DFT results

[r2SCAN] baddeleyite (ZrO₂), point defect Li_Zr, charge -3: average partial charge from Bader analysis of 2 zirconium atoms 3.4 Å away from the defect center = 2.63 e, average partial charge from Bader analysis of 2 zirconium atoms 3.5 Å away from the defect center = 2.66 e, Bader partial charge q on one zirconium atom lying 3.6 Å from the defect center = 2.66 e, Bader partial charge q on one oxygen atom lying 3.6 Å from the defect center = -1.31 e, Bader partial charge q on one oxygen atom lying 3.7 Å from the defect center = -1.31 e, Bader partial charge q on one zirconium atom lying 3.7 Å from the defect center = 2.62 e